Calculated properties

* wurtzite AlN (space group P63mc), (10-10) surface, 8.1 Å film: PBEsol+D3(BJ) (remark: doubtful: it includes the strain energy of another functional's geometry) surface energy per unit area 2.71 J/m2
* marcasite-type ruthenium diphosphide, neutral missing ruthenium atom (v_{Ru}), 24-atom host supercell, Ru-rich regime: DFT (r2SCAN) energy of formation 4.78 eV
* B1 scandium nitride, neutral fluorine interstitial defect (F_{i}), 32-atom host supercell, N-rich regime: DFT-PBE energy of formation 1.14 eV
* Co5 Fe2, (100)-oriented slab, parent-cubic {310} orientation, thickness of about 8 Å, with replacement of the outermost iron by titanium: RPBE (remark: doubtful) magnetic moment 1.30 μ_B/atom
* orthorhombic Sr1 Te6 Zr1 (space group Amm2, No. 38): PBE+D3(BJ) volume per atom 29.0 Å^3/atom
* monoclinic Ga3 N8 V3 (space group Pm, No. 6), carbon substituting for nitrogen (C_{N}) (site 3 of 8), 1 out of 16: DFT-PBEsol lattice parameter a 7.690 Å, lattice constant b 3.210 Å, lattice constant c 7.960 Å, average nearest-neighbor distance at the 3-coordinate dopant site 1.926 Å, relative variation of the volume per atom 0.468 %
* In2AlGaO6 (space group R3): MACE-MPA-0+D3(BJ) (machine-learned potential) C44 50.89 GPa, highest zone-center phonon frequency of the computed cell 653.7 1/cm, InAlO3–InGaO3 mixing energy (R3 endmembers as reference) 11.33 meV/atom, Voigt-Reuss-Hill Poisson ratio ν_VRH 0.293, polycrystalline longitudinal elastic wave velocity vl 6.425 km/s, transverse elastic wave velocity in the polycrystal 3.474 km/s
* monoclinic K1 Mn1 S2(001) (space group C2/c, No. 15), d_slab = 4.9 Å: RPBE+U (remark: doubtful: it includes the strain energy of another functional's geometry) surface energy per unit area 0.04 J/m2
* IrPt2Al4 (space group Cm): DFT (LDA) density of states N(E) averaged over approximately EF ± 0.4 eV 0.420 states/eV per atom
* trigonal Be1 Se1 Te1 Zn1 (space group P3m1, No. 156): DFT-PBEsol computed band gap 1.19 eV
* ReSSe (space group P-1): PBE+D3(BJ) lattice parameter a 6.463 Å, lattice constant b 6.564 Å, lattice constant c 6.936 Å
* orthorhombic niobium pentoxide (Nb2O5) (space group Pmmn, No. 59): HSE06@PBE computed band gap 4.18 eV [experiment: Nb2O5 (phase not stated): band gap 3.4 eV (approximate)]